Simulation summary

Calculations on Sn substituting for Al (Sn(Al)) in ordered In0.5Ga0.25Al0.25As (space group R3m) (site fraction 1/4) with DFT-LDA (remark: doubtful: it includes the strain energy of another functional's geometry) yield a substitutional energy of 1.2 eV.
Calculations on Sb substituting for Ge (Sb(Ge)) in Ni7Zr4Ge6 (space group Im-3m) (site fraction 1/12) with DFT (PBEsol) yield a substitutional energy of 0.6 eV.
With DFT (r2SCAN), we obtain for Te substituting for Sb (Te(Sb)) in CdSbP (space group C2) (site fraction 1/8) a substitutional energy of 0.3 eV.
Calculations on Cd substituting for Ag (Cd(Ag)) in AgYS2 (space group P2/m) (site fraction 1/8) with DFT (PBEsol) yield a substitutional energy of 0.6 eV.
Calculations on F substituting for O (F(O)) (site 2 of 5) in SiO2 (space group Cmc2_1) (site fraction 1/16) with vdW-DF-C09 (remark: doubtful: it includes the strain energy of another functional's geometry) yield a substitutional energy of 3.5 eV.
With PET-OMAD-S (machine-learned potential), we obtain for vanadium substituting for W (site 2 of 2) in WN (space group P6_3mc) (site fraction 1/16) a substitutional energy of -1.9 eV.
Calculations on Nb substituting for vanadium (Nb(V)) in V2ScB6 (space group P6/mmm) (site fraction 1/12) with r2SCAN+rVV10 yield a substitutional energy of -0.2 eV.
With DFT-LDA, we obtain for Au substituting for Hg (Au(Hg)) (site 1 of 2) in Hg2Cd3MgS6 (space group Cm) (site fraction 1/6) (remark: doubtful: it includes the strain energy of another functional's geometry) a substitutional energy of 1.4 eV.
With PET-OMAD-S+D3(BJ) (machine-learned potential), we obtain for Pt substituting for Mg (Pt(Mg)) in anti-bixbyite Mg3N2 (site fraction 1/24) a substitutional energy of 3.9 eV.
With DFT (PBEsol), we obtain for Ni substituting for Co (Ni(Co)) in CuCoRhIr (space group P3m1) (site fraction 1/9) a substitutional energy of 0.1 eV.
With DFT (r2SCAN), we obtain for Si substituting for As (Si(As)) in Al3Ga3As2Sb4 (space group Pmm2) (site fraction 1/8) (remark: doubtful) a substitutional energy of 1.5 eV.
With optB88-vdW, we obtain for Cd substituting for Al in Pt4Pd3Al (space group C2/m) (1 in 4) (remark: doubtful: it includes the strain energy of another functional's geometry) a substitutional energy of 2.2 eV.
With PET-OMat-S (machine-learned potential), we obtain for Zr substituting for Ba (Zr(Ba)) (next to 4 Al and 8 Ga) in ordered BaGa1.5Al0.5 (space group Fmmm) (site fraction 1/8) a substitutional energy of 1.4 eV.
Calculations on Fe substituting for Ge (Fe(Ge)) in Cu2Sb-type AlMnGe (site fraction 1/8) with PET-OMat-S (machine-learned potential) yield a substitutional energy of 0.8 eV.
With BEEF-vdW, we obtain for Au substituting for Zn (Au(Zn)) in ordered Mg0.25Hg0.5Zn0.25S (space group R3m) (site fraction 1/4) (remark: doubtful: it includes the strain energy of another functional's geometry) a substitutional energy of 2.5 eV.
With hybrid DFT (HSE06), we obtain for Na substituting for Ti (3-fold site) in Ti3AlC2 (space group P63/mmc) (1 in 24) a substitutional energy of 5.3 eV.
Calculations on Ge substituting for Sb (site 2 of 2) in Ga6P3AsSb2 (space group P3m1) (1 in 6) with hybrid DFT (HSE06) (remark: doubtful: it includes the strain energy of another functional's geometry) yield a substitutional energy of 0.4 eV.
With DFT (PBEsol), we obtain for P substituting for Te (P(Te)) in ordered YTe0.5S0.5 (space group R3m) (site fraction 1/13) a substitutional energy of 0.1 eV.
Calculations on Ge substituting for As (Ge(As)) in InB2P2As (space group P3m1) (site fraction 1/4) with DFT (PBEsol) yield a substitutional energy of 0.0 eV.
With DFT (PBEsol), we obtain for Ge substituting for Pd in Pd2B (space group Pnnm) (1 in 16) a substitutional energy of 2.1 eV.
With DFT (r2SCAN), we obtain for Sb substituting for Sn (next to 4 Hf, 4 Nb and 1 Zr) in HfZrNb2Sn2 (space group I4mm) (1 in 10) a substitutional energy of -0.6 eV.
With SevenNet-l3i5 (machine-learned potential), we obtain for Mg substituting for Ge in hexagonal Mn3Ge (space group P63/mmc) (1 in 6) a substitutional energy of 2.1 eV.
With MACE-MPA-0 (machine-learned potential), we obtain for vanadium substituting for Si in Ta2Si (space group I4/mcm) (site fraction 1/8) a substitutional energy of 2.0 eV.
With r2SCAN+rVV10, we obtain for Cu substituting for Ta (site 1 of 2) in 6R-TaS2 (space group R3m) (1 in 8) a substitutional energy of 3.5 eV.